DFT results

The reaction Si-N + HCl → Si-Cl + H-N of one molecule with one Si-N bond in hydrogenated amorphous silicon carbon nitride (SiCN:H) with 39 at.% H (model composition Si36N22C28H54) (at one 1.77 Å bond picked for a low transition state, with the attacked Si bonded to 1 H, 1 N and 2 C, and the leaving N to 1 H and 2 Si at angles of 114° and 121° to the bond, at the transition state) was studied in r2SCAN+rVV10 (remark: the glass is a bond-switching model; the highest of 2 saddles; a higher saddle may lie on the way), where its Bader atomic charge Q of the attacked silicon centre equals 2.81 e, its QTAIM charge of the leaving N atom equals -1.90 e, its Bader charge q of the Cl from the incoming molecule equals -0.48 e and its AIM charge on the hydrogen atom being transferred equals 0.39 e.
Co/Si-terminated CoSi(100) with one Si atom 3.0 Å below the surface replaced by B was studied in rev-vdW-DF2 (remark: this method missed its lab check on pure metals; the clean slab may be magnetic), where its formation energy of substitutional B at the Si site relative to BH3(g) − 3/2 H2(g) and Si(s) equals 0.40 eV.
A vacancy of Ga next to interstitial H in zinc-blende GaAs in F-43m (charge 0, spin 1, about Cs symmetry, nucleus: H with 1 As at 1.51 Å, part of the defect, 2.95 Å from the atom with the most spin) was studied in PBEsol on HSE06 geometries (remark: the ground state is unsure; not a gapped ground state in this method), where its isotropic hyperfine constant a of the ¹H nucleus equals 1.76 MHz, its T(¹H) (A∥ = A_iso + 2T) equals 0.52 MHz and its integrated spin magnetization in the atom's Voronoi volume equals 0.027 electrons.
perovskite BiScO3 (stress-free, space group R3c, pseudocubic axes a ≤ b ≤ c) was studied in PBEsol (remark: not checked against measurements; the cell is polar, so this may be a frozen ferroelectric's response), where its ionic polarisation using formal charges equals 71.8 μC/cm².
The etch step (*O)2SiF2 + FNO(g) → (*O)SiF3 + *ONO (FNO breaking the Si-O back bond; once the site has reacted with 1 HF) on (101) surface of α-cristobalite SiO2 with a single-silanol density of 4.9 nm⁻² (cell area 1.63 nm²) was studied in r2SCAN+rVV10, where its E_HOMO (slab, before reaction, vs. vacuum) equals -8.20 eV, its slab LUMO energy vs. vacuum before the reaction step equals -1.59 eV and its outward dipole moment of the cell with the products adsorbed, relative to the unreacted surface equals 0.32 e Å.
A Cl atom (bonded to Si of the surface) of reacted SiMe3Cl (split into C3H9Si (on Si) and Cl (on Si)) on bare NiSi(010), in the setting Pnma, whose b is the shortest axis (coverage 0.89 per nm²) was studied in r2SCAN ΔSCF on r2SCAN+rVV10 geometries (remark: not checked against measurements; the thin slab distorts; the surface is metastable, as it has a lower form; other products may be lower), where its core-level Cl 2p3/2 binding-energy shift (relative to Cl bonded to Si in gaseous SiMe3Cl, after adding the adsorbate-free surface's work function) equals -1.91 eV, its initial-state part of the Cl 2p3/2 shift (relative to Cl bonded to Si in gaseous SiMe3Cl, after adding the adsorbate-free surface's work function) equals 0.74 eV and its final-state (screening) part of the Cl 2p3/2 shift (relative to Cl bonded to Si in gaseous SiMe3Cl, after adding the adsorbate-free surface's work function) equals -2.65 eV.
Within r2SCAN+rVV10, polar orthorhombic (Pca21) ZrO2 with Ge on 6.25% of the cation sites ((001) film at -2% biaxial strain, one quasi-random Zr30Ge2O64 cell, uniform polarization reversal with the polar and spacer layers swapping roles) (remark: this method missed its lab check; real films switch at far lower fields) is found to have an ideal coercive field from the steepest point of the switching energy profile, forward of 6.8 MV/cm and an intrinsic Ec from the steepest slope of the path (backward) of 6.8 MV/cm.
The reaction Al-O + H2 → Al-H + H-O of one molecule with one Al-O bond in vitreous Al2O3 (single 1.72 Å bond picked for low TS energy, attacked Al 4-fold coordinated by O, leaving O 3-fold coordinated by Al with its other bonds at 127° and 148° to this one) was studied in rev-vdW-DF2 on r2SCAN+rVV10 geometries (remark: barely checked against measurements; a learned potential made the glass; other bonds change too; probably about 0.2 eV too low, to judge by coupled cluster on molecules; the search is unsure in glasses with a metal; the attacked bond doesn't fully break; includes a lasting rearrangement of the glass; a higher saddle may lie on the way), where its TS energy (relative to the isolated molecule and bare glass) equals 1.13 eV.
Within r2SCAN, O vacancy with added N near the amorphous Al2O3/amorphous InGa3Zn2O8 interface (distance from interface 1 into the amorphous Al2O3: 0.7 Å) (remark: one site in one model; the glass itself may hold the carrier; the same calculation in HSE06 missed its lab check) is found to have a (0/-1) charge transition level above the VBM of amorphous InGa3Zn2O8 of 1.32 eV.
the gas-phase dissociation MoO2(NMe2) → MoO2 + NMe2 was studied in B2GP-PLYP-D3(BJ)//ωB97X-D3(BJ) (remark: not checked against measurements), where its bond dissociation energy D_0 equals 4.01 eV.
Within B2GP-PLYP-D3(BJ)//ωB97X-D3(BJ), the gas-phase dissociative electron attachment e⁻ + Hguan → guan + H⁻ (parent molecule: N,N'-diisopropyl-N'',N''-dimethylguanidine, guan: the neutral radical of the N,N'-diisopropyl-2-dimethylamidoguanidinato ligand) (remark: not checked against measurements) is found to have a 0 K thermochemical limit for the reaction of 3.64 eV.
Within r2SCAN-D4//ωB97X-D3(BJ), gaseous SnCl3(NMe2) (name: trichloro(dimethylamido)tin) (remark: not checked against measurements) is found to have an IE_v of 8.75 eV, an IE_ad of 8.05 eV, an EA_v of 0.65 eV, an adiabatic electron affinity (EA_a) of 2.14 eV and a vertical photodetachment energy of the anion of 3.16 eV.
Within PBE0-D3(BJ), the gas-phase reaction TaF4(OEt) → TaF4 + OEt is found to have a length of the Ta-O bond to the dissociating ligand before dissociation of 1.832 Å, a total Wiberg-Mayer bond order to the leaving ligand of 1.13, a relaxed force constant of the dissociating bond of 439 N/m, a Bader fragment charge of the leaving ligand before dissociation of -0.49 e and a vertical electronic dissociation energy (unrelaxed fragments) of 509 kJ/mol.
Within ωB97M-V without VV10//ωB97X-D3(BJ), gaseous SiFBrI (name: bromofluoroiodosilyl radical) is found to have a magnitude of the dipole moment of 0.85 D.
An In atom (with a share of the trapped electrons; neighbours O at 2.06, 2.08 and 2.15 Å; nearest metal In at 2.77 Å; 2.06 Å from the defect) at an O vacancy holding one H (charge -1; as H on metal; the missing O was bonded to 2 In and 1 Zn; nearest metals In at 2.1 Å, In at 2.1 Å, Zn at 2.2 Å, Zn at 2.7 Å and Zn at 3.6 Å) in amorphous InGaZnO4 with a low mass density of 4.75 g cm⁻³ was studied in r2SCAN (remark: not checked against measurements; a learned potential made the glass; metals trap two of the electrons, and in HSE06 such forms are almost never as stable as charge +1; without the cell's charged background, about 0.2 eV higher per unit of positive charge; with the core hole its sign may differ), where its initial-state In 1s core-level binding energy shift relative to the In average in the defect-free film equals 0.33 eV and its change in the atom's initial-state In 1s binding energy on introducing the defect equals 0.01 eV.
Within r2SCAN+rVV10, the reaction SiCl4(g) → SiCl3* + Cl* (dissociative adsorption; SiCl3 goes to the Si atom and Cl to the C atom) at an atom of a step's edge and a top atom bonded to it (bare C and bare Si) on stepped 4H-SiC(0001) surface with bilayer steps, H-terminated except at the reaction site (2.62 nm² supercell) (remark: not checked against measurements) is found to have an E_ads before reaction (negative = bound) of -0.53 eV and a reaction energy from separated reactants to product of -0.85 eV.
A hafnium monovacancy in monoclinic HZO in Pc, #7 (alloy with ordered site occupancies, energetically preferred defect structure taken separately for each charge) was studied in DD-r2SCAN (remark: not checked against measurements), where its (-4/-2) level relative to the valence band maximum equals 2.23 eV, its rate of change with pressure of ET − EV for the (-2/-4) level equals 17 meV/GPa and its pressure coefficient of the depth of the (-2/-4) charge transition level below the conduction band edge equals -3 meV/GPa.
O interstitial in an Pt(111)/amorphous HfO2/Pt(111) stack (separation of 1.7 Å from the electrode's top atomic plane facing interface 1, areal concentration 9.9×10¹³ cm⁻²) was studied in r2SCAN (remark: one site in one model; the defect moves or rebonds away from this site; includes a wider rearrangement of the stack; only its sign was checked against measurements), where its electron barrier shift (positive for an increase in effective work function) equals -0.07 eV.
A substitutional germanium impurity at the niobium site in ferroelectric lithium niobate in R3c, #161 was studied in DD-RSH-CAM (remark: this charge state isn't settled), where its d_min(Ge–O), q = +3 equals 1.72 Å, its off-center distance of the Ge dopant, charge state +3 equals 0.76 Å, its d_min(Ge–O), q = +2 equals 1.74 Å, its off-center distance of the Ge dopant, charge state +2 equals 0.70 Å, its d_min(Ge–O), q = -1 equals 1.83 Å and its off-center distance of the Ge dopant, charge state -1 equals 0.03 Å.
Within CCSD(T)//ωB97X-D3(BJ), the gas-phase dissociation Te(SiH3)Cl → Te(SiH3) + Cl (remark: not checked against measurements) is found to have a bond dissociation energy D_0 of 2.47 eV.
Within optB88-vdW//r2SCAN+rVV10, bis(2,4-dimethylpentadienyl)ruthenium adsorbed on a full inhibitor layer of acetylacetone (enol) (bound by Hacac + NH2* → C5H7O2* + NH3; 3.4 per nm²) on amorphous Si3N4 with 4.3 NH2 and 4.3 NH per nm² (1.16 nm² cell) (remark: not checked against measurements; one patch of a glass that a learned potential made; the slab has a lower form) is found to have an E_ads of the molecule (negative = bound) of -0.91 eV.
Within r2SCAN, hydrogen interstitial (H_i) in amorphous In-Ga oxide with In:Ga = 1:1 (in charge state -1, bonded as H–O(Ga)(In)2 with O–Ga 1.95 Å and O–In 2.37, 2.39 Å, next O 1.8 Å from H) (remark: a learned potential made the glass; this method's wavenumbers just missed their lab check) is found to have an ω(O-H), harmonic stretch of 3399 cm⁻¹, an oxygen–hydrogen bond length of 0.983 Å and a Bader charge of H of 0.63 e.
Within ωB97X-D3(BJ), gaseous AgCl(CO)⁻ (doublet, anion of: carbonylchlorosilver) is found to have an Ag–Cl interatomic distance of 2.378 Å, an Ag–C interatomic distance of 2.106 Å and a C–Ag–Cl interatomic angle of 172 °.
Within r2SCAN, Cl at the Σ7 (321)[-111] symmetric tilt grain boundary in bcc Mo (one solute atom per 0.93 nm²) (remark: not checked against measurements) is found to have a free surface segregation energy E_seg (bulk Mo substitutional reference, most stable site on either fracture surface, exothermic negative) of -6.67 eV.
the reaction [Fe(H2O)6]³⁺ + NH3 ⇌ [Fe(NH3)(H2O)5]³⁺ + H2O in aqueous solution was studied in r2SCAN-D4/SMD//B3LYP-D4 with 12 explicit outer waters (remark: the same calculation in ωB97M-V/SMD missed its lab check; the method's mean absolute error on like measurements is 1.9 log units), where its decadic logarithm of the complexation constant at 25 °C equals 3.1.
a terminal O atom attached to only one Hf near the a-HfO2/monolayer MoS2 heterointerface (2.0 Å into the amorphous HfO2 from interface 1, Fermi level at the VBM of monolayer MoS2, against H2 molecules) was studied in HSE06+D3(BJ) (remark: one site in one model; not checked against measurements), where its E^f (q = +1), H-passivated site as reference equals 2.13 eV, its E^f (q = 0), H-passivated site as reference equals 3.06 eV and its E^f (q = -1), H-passivated site as reference equals 3.90 eV.
Within HSE06 + one-dimensional multiphonon theory, Au on In's site in zinc-blende InP in F-43m (net spin 1 μB at charge -1 and 0 μB at charge -2) (remark: other routes probably dominate; such values missed their lab check badly, and real capture can be far faster) is found to have an electron capture cross section by direct multiphonon emission at room temperature for the defect in charge state -1 of 9.8e-20 cm², an electron capture cross section by direct multiphonon emission at 150 K for the defect in charge state -1 of 2.5e-21 cm², an electron capture cross section by direct multiphonon emission at 450 K for the defect in charge state -1 of 7.4e-19 cm², a direct multiphonon rate coefficient for electron capture at room temperature into the defect with initial charge q = -1 of 4e-12 cm³/s and an Ea of the electron capture cross section around 300 K, defect initially in charge state -1 of 0.14 eV.
A freestanding 0.57-nm-thick (001)-oriented thin film of tetragonal tantalum phosphide in I4_1md, #109 (asymmetric slab of 4 atomic layers, Ta-terminated top surface) was studied in r2SCAN (remark: this method missed its lab check on elements' work functions; magnetic here, unlike the bulk, perhaps spuriously), where its work function Φ averaged over both faces equals 4.83 eV.
F on O's site in amorphous In-Ga oxide (In:Ga = 3:1) (at an O site originally bonded to Ga at 1.91 Å, In at 2.20 Å, In at 2.21 Å, In at 2.33 Å, Fermi level at the conduction band minimum, against ½F2 and ½O2) was studied in DD-PBE0 (remark: a learned potential made the glass; not checked against measurements; one site in one model), where its formation energy in charge state +1 equals -0.54 eV and its formation energy in charge state -1 equals 0.41 eV.
Within r2SCAN, an In atom (bonded to 6 O; 3.84 Å from the defect) at an O vacancy holding one H (charge -1; as H on metal; the missing O was bonded to 2 In and 2 Zn; nearest metals In at 1.3 Å, In at 1.7 Å, In at 2.8 Å, Zn at 3.8 Å and Ga at 3.8 Å) in a-In–Ga–Zn–O with cation ratio In:Ga:Zn = 3:1:2 (remark: not checked against measurements; a learned potential made the glass; metals trap two of the electrons, and in HSE06 such forms are almost never as stable as charge +1; without the cell's charged background, about 0.2 eV higher per unit of positive charge; with the core hole its sign may differ) is found to have an initial-state In 1s core-level binding energy shift relative to the In average in the defect-free film of -0.03 eV and a change in the atom's initial-state In 1s binding energy on introducing the defect of 0.09 eV.
Within r2SCAN-D4//ωB97X-D3(BJ), the SiH2 + CO dissociation channel of the isolated SiH2(CO) molecule (remark: not checked against measurements) is found to have a bond dissociation energy D_0 of 1.50 eV.
sphalerite-structure Al0.75Sc0.25N substituted with oxygen on 12.5% of the anion sites and compensating metal vacancies on 4.17% of the cation sites (relaxed lattice parameters and positions (zero stress), one Al34Sc12N42O6 SQS, no configurational averaging) was studied in r2SCAN (remark: not checked against measurements), where its ΔE relative to wurtzite equals 112.3 meV per formula unit.